Calculated properties

| Formula | Symmetry | Case | Functional | Remark | Result |
|---|---|---|---|---|---|
| Pd₂Te₃ | R-3m, #166 | - | rVV10 | - | electronic density of states near the Fermi level (within about 0.4 eV) 0.563 states/eV per atom |
| GeRhTe3 | - | neutral Rh vacancy in a sheet, 30-atom cell, from the pure elements | r2SCAN | doubtful: a missing or small moment may come from starting with too little spin, or none | formation energy 3.08 eV |
| ordered Cd₀.₄Hg₀.₆Se₀.₆Te₀.₄ | Cm, #8 | - | PBEsol | - | calculated energy of the lowest unoccupied state relative to the highest occupied state 0.000 eV |
| SnSi₃CGe₃ | Pmm2, #25 | N_C defect, 1 in 4 | PBEsol | - | electronic density of states near the Fermi level (within about 0.4 eV) 0.177 states/eV per atom |
| RbCaSb | P4/nmm | (100) surface, 13.3 Å film | HSE06 | - | ⟨d_NN⟩ 3.287 Å; distance between the top and bottom atomic planes of the slab 10.67 Å; minimum distance between any two atoms 3.011 Å |
| SrNi2Ga2 | Cmme | - | vdW-DF3-opt2 | - | electronic density of states near the Fermi level (within about 0.4 eV) 0.608 states/eV per atom |
| Ni₈Ge | I4/mmm, #139 | Cu_Ni defect (next to 1 Ge and 11 Ni), 1 in 24 | PET-OMat-S (machine-learned potential) | - | ΔE_sub 0.12 eV |
| La₃Sb | Pm-3m, #221 | - | r2SCAN | - | unit cell dimension a 5.002 Å |